DFT results

RPBE on rescaled r2SCAN geometries predicts that a freestanding 0.47-nm-thick (100)-oriented thin film of Mo (Im-3m) (3 atomic layers) (remark: not checked against measurements) has an excess energy with respect to bulk at 0 K of 1.345 eV/atom and an excess energy normalized by the nominal surface area at 0 K of 3.21 J/m2.

HSE06 on r2SCAN geometries gives a Zn atom (bonded to 3 O; 2.37 Å from the defect) at an O vacancy (charge 0; the missing O was bonded to 1 Ga and 2 Zn; nearest metals Ga at 1.4 Å, Zn at 1.6 Å, Zn at 2.4 Å, Zn at 3.2 Å and In at 3.5 Å) in low-density amorphous InGaZnO4 (5.24 g/cm³) (remark: such values missed their lab check; a learned potential made the glass) a ⁶⁷Zn quadrupole coupling C_Q (eQV_zz/h) of 48.5 MHz.

HSE06 predicts that a carbon atom occupying a nitrogen lattice site (C(N)) in beta-Si3N4 (P63/m) (on the N site with 3 Si neighbours at a mean 1.74 Å, net spin 1 μB at charge 0 and 0 μB at charge -1, in a metastable form at charge 0) (remark: such energies were too low in their lab check) has a vertical optical emission energy, conduction band to defect, charge 0 before capture of 2.98 eV, a vertical photoionisation energy for electron release from charge state -1 of 4.57 eV, an Eem for hole capture at q = -1 (vertical, if radiative) of 1.20 eV and a Franck-Condon photoionization energy for hole release from charge 0 of 2.79 eV.

r2SCAN+rVV10 gives the reaction SiH3CH3(g) → SiH3* + CH3* (dissociative adsorption) at the two atoms of one dimer (bare Si and bare Si) on otherwise Cl-covered Si(001)-2×1 (2.36 nm² cell) an out-of-plane dipole moment change per cell from the starting surface to the transition state (outward positive) of 0.38 e Å, a Hirshfeld partial charge of the reacting C at the TS of -0.17 e and a change in the cell's outward dipole (with the products adsorbed, from the surface before the step) of 0.19 e Å.

r2SCAN on HSE06 geometries predicts that the nitrogen–vacancy complex (N(O)–V(Zn)) in wurtzite ZnO (charge +1, spin 1, about C1 symmetry, nucleus: Zn with 3 O at 1.92 to 1.94 Å and 1 N at 2.16 Å, 2.16 Å from the atom with the most spin) has a CQ(⁶⁷Zn) of 30.9 MHz and a net unpaired spin inside the atomic Voronoi polyhedron of 0.057 electrons.

r2SCAN gives hydrogen interstitial (H_i) in amorphous In-Zn oxide with In:Zn = 1:5 (150-atom sample no. 1, Fermi level at the conduction band minimum, against ½H2) (remark: a learned potential made the glass; not checked against measurements) a formation energy of the most favorable site in the +1 charge state of -1.36 eV and a formation energy at the most stable site in charge state -1 (hydride only at charge -1) of 0.99 eV.

PBEsol on HSE06 geometries gives a carbon atom occupying an oxygen lattice site (C(O)) in monoclinic ZrO2 (charge -1, spin 1/2, on the O site with 4 Zr at a mean 2.21 Å, about C1 symmetry, nucleus: Zr with 6 O at 2.10 to 2.25 Å and 1 C at 2.24 Å, 2.24 Å from the atom with the most spin) (remark: this charge is never the stable one; the isotropic part lacks core polarization) a ⁹¹Zr anisotropic hyperfine coupling constant b (A∥ = a + 2b) of 0.40 MHz.

r2SCAN+rVV10 predicts that the reaction MoCl3* → MoCl2* + Cl* (further dissociation; following MoCl5 → MoCl4* + Cl* and then MoCl4* → MoCl3* + Cl*; the grafted Mo is bonded to four Cu of the surface) on clean Cu(111) (0.88 nm² cell) has a zero-point energy difference between transition state and initial state of 0.00 eV and a zero-point vibrational energy (ZPVE) correction to the reaction energy of 0.00 eV.